First-principles data

| compound | symmetry | case | theory | remark | result |
|---|---|---|---|---|---|
| tetragonal CaBiO2I | I4mm | (1 0 0) slab, 8.0 Å film | r2SCAN | - | E_surf 0.6 J/m^2 |
| tetragonal spinel ZnV2O4 | - | substitutional gadolinium on the vanadium site, 1 in 8 | PBEsol | not the ground state | DOS within ~0.4 eV of EF 0.559 states/eV per atom; spin polarisation of the electronic states near the Fermi level 73.24 %; total spin magnetic moment of the cell 20.8 Bohr magnetons; largest local magnetic moment (spin contribution) 6.756 Bohr magnetons |
| rhombohedral V2AlN | R-3m | (11-20) slab, 5.7 Å film | r2SCAN | - | mean NN distance 2.114 Å; film thickness measured between the outermost atomic centers 4.542 Å; shortest nearest-neighbor distance 1.857 Å |
| tetragonal HfMoSb | I4/mmm | neutral molybdenum antisite on the hafnium site, 30-atom cell | r2SCAN | - | mean radial displacement of the defect's first coordination shell (positive outward) -0.052 Å; maximum host-atom displacement 0.090 Å |
| Ba2SrCaTi4O12 | I4mm | - | vdW-DF-cx | doubtful | hole effective mass mh* harmonically averaged over directions 1.307 mₑ |
| tetragonal WCu4Al3 | P4/mmm | - | EAM (force field) | doubtful: it relaxed to a cell whose proportions differ from the given one's by over 8% | B0 109 GPa |
| Hf2Sn2PtSe10 | Cm | sheet, 1 layer | r2SCAN+rVV10 | - | enthalpy of formation -0.8 eV atom⁻¹ |
| monoclinic Sr6SeTe5 | C2/m | (0 1 0) slab, 20.8 Å film | MACE-MPA-0 (machine-learned potential) | - | E_surf 0.6 J/m^2 |
| orthorhombic MgPd5Ga2 | Fmmm | - | r2SCAN | - | a-axis lattice constant 5.814 Å; length of lattice vector b 5.817 Å; cell length c 14.07 Å; mass density 9.711 g/cm3; mean NN distance 2.636 Å; mean separation ⟨d⟩ between gallium and its 12 closest neighbors 2.696 Å |
| TaWS2Se2 | R3m | Br substituting for Se (next to 3 W), 1 in 8 | TM | doubtful: it includes the strain energy of another functional's geometry | substitution energy E_sub 0.9 eV |
| monoclinic CaMnCl6 | C2 | - | LDA | - | me* 1.63 mₑ |
| Ca2ScPd3 | P4/mmm | - | PET-OMAD-S (machine-learned potential) | - | elastic stiffness constant C44 30.46 GPa; Poisson's ratio (Voigt–Reuss–Hill average) 0.331; longitudinal wave speed cL in a polycrystal 4.095 km/s; polycrystalline shear wave velocity 2.057 km/s; ΘD (elastic) 254.2 K |
| monoclinic EuMoO4Cl | C2/m | neutral vacancy on the oxygen sublattice (site 3 of 3), 28-atom cell | PBEsol | - | mean radial displacement of the defect's first coordination shell (positive outward) 0.200 Å; maximum host-atom displacement 1.730 Å |
| orthorhombic Ba4AsSe2 | Cmcm | (1 1 0) slab, 8.7 Å film | r2SCAN | - | EA 1.9 eV |
| ZrCoBC | - | (100) film, about 10 Å thick (on the ordered crystal's own axes), with Pt for the outermost Co | HSE06 | - | theoretical band gap 0.0 eV |
| hexagonal Sc4SnBiN2 | P-6m2 | (11-20) slab, 6.6 Å film | r2SCAN | - | work function Φ 3.4 eV |
| monoclinic CoPd2 | C2/m | (0 0 1) slab, 17.8 Å film | r2SCAN | - | work function Φ 4.7 eV |
| orthorhombic BaIrIn4 | Pmma | - | LDA | - | DOS within ~0.4 eV of EF 0.383 states/eV per atom |
| monoclinic In3GaAl3N7 | Cm | neutral gallium antisite on the aluminum site (site 3 of 3), 42-atom cell, from the pure elements | MS0 | doubtful: it includes the strain energy of another functional's geometry | defect formation energy 2.1 eV |
| MnP-type FeAs | - | (0 0 1) slab, 5.9 Å film | PBEsol | not the ground state | mean NN distance 2.332 Å; film thickness measured between the outermost atomic centers 5.332 Å; shortest nearest-neighbor distance 2.288 Å |
| monoclinic ordered GeS0.5Te0.5 | Cc | neutral vacancy on the tellurium sublattice, 32-atom cell | HISS+SOC | - | theoretical largest eigenvalue gap in the neighborhood of the Fermi level 0.510 eV; theoretical highest occupied to lowest unoccupied eigenvalue gap 0.510 eV |
| Mn2SSe2 | R-3m | - | LDA | - | enthalpy of formation -0.4 eV atom⁻¹ |
| monoclinic In2GaAs3 | P2_1 | neutral gallium antisite on the indium site (site 2 of 2), 24-atom cell, from the pure elements | AM05 | doubtful: it includes the strain energy of another functional's geometry | defect formation energy -0.2 eV |
| trigonal CdHgZnS3 | P3m1 | neutral fluorine interstitial, 24-atom cell | HSE06 | doubtful | total spin magnetic moment of the cell 0.000 Bohr magnetons; largest local magnetic moment (spin contribution) 0.000 Bohr magnetons |
| chalcopyrite AgGaSe2 | I-42d | substitutional zirconium on the silver site, 1 in 8 | PBEsol | doubtful: the moment doesn't fit the electron count, so bands are partly filled on this k-mesh | total spin magnetic moment of the cell 1.679 Bohr magnetons; largest local magnetic moment (spin contribution) 0.632 Bohr magnetons |
| Zr2TiIn | P4/mmm | neutral In vacancy, 32-atom cell, from the pure elements | HSE06 | doubtful: it includes the strain energy of another functional's geometry | defect formation energy 3.8 eV |
| V2MoMn | - | (110) film, about 8 Å thick, with Co for the outermost Mn | optB86b-vdW | - | work function Φ 4.8 eV |
| Y2RhGa3 | - | (10-10) film, about 14 Å thick (on the ordered crystal's own axes), with Pb for the outermost Ga | PBEsol | - | DOS within ~0.2 eV of EF 0.521 states/eV per atom |
| K2MnI5 | I4mm | - | r2SCAN | - | a-axis lattice constant 8.500 Å; cell length c 9.660 Å |
| tetragonal Ir2Ni | I4/mmm | (0 0 1) slab, 16.2 Å film | PBEsol | - | E_surf 3.4 J/m^2 |
| SrRuSi2 | P21/m | - | PBEsol | - | mean atomic volume 19 A^3/atom |
| tetragonal Sc3CoAu2 | P4/mmm | substitutional magnesium on the scandium site (13-fold site), 1 in 12 | r2SCAN | - | DOS within ~0.4 eV of EF 0.595 states/eV per atom; spin polarisation of the electronic states near the Fermi level 2.54 %; total spin magnetic moment of the cell 2.026 Bohr magnetons; largest local magnetic moment (spin contribution) 1.392 Bohr magnetons |